tetragonal Nb4N3, dilute W impurity | DFT-r2SCAN | solution enthalpy ΔH_sol of tungsten 1.00 eV | solution energy of W referenced to its chemical potential at saturation 1.00 eV | relaxation volume of the W solute -2.1 Å^3
hafnium titanium nitride Hf3TiN [#12], dilute W impurity | DFT-r2SCAN | solution enthalpy ΔH_sol of tungsten 0.71 eV | solution energy of W referenced to its chemical potential at saturation 0.94 eV | relaxation volume of the W solute -7.0 Å^3
tantalum niobium carbide Ta5NbC4 [#12], dilute W impurity | DFT-r2SCAN | solution enthalpy ΔH_sol of tungsten 0.39 eV | solution energy of W referenced to its chemical potential at saturation 0.39 eV | relaxation volume of the W solute -2.4 Å^3
Zr4CN3 [#166], dilute W impurity | DFT-r2SCAN | solution enthalpy ΔH_sol of tungsten 0.87 eV | solution energy of W referenced to its chemical potential at saturation 1.22 eV | relaxation volume of the W solute -5.0 Å^3
theta-tantalum nitride [#187], dilute W impurity | DFT-r2SCAN | solution enthalpy ΔH_sol of tungsten 0.27 eV | solution energy of W referenced to its chemical potential at saturation 0.27 eV | relaxation volume of the W solute -1.6 Å^3
molybdenum carbide Mo5C2 [#15], dilute W impurity | DFT-r2SCAN | solution enthalpy ΔH_sol of tungsten 0.09 eV | solution energy of W referenced to its chemical potential at saturation 0.10 eV | relaxation volume of the W solute 0.2 Å^3
V3SiC [#63], dilute W impurity | DFT-r2SCAN | solution enthalpy ΔH_sol of tungsten 0.52 eV | solution energy of W referenced to its chemical potential at saturation 0.52 eV | relaxation volume of the W solute 2.7 Å^3
CsCl-type ruthenium monosilicide, dilute W impurity | DFT-PBEsol | solution enthalpy ΔH_sol of tungsten 0.72 eV | solution energy of W referenced to its chemical potential at saturation 0.80 eV | relaxation volume of the W solute 2.4 Å^3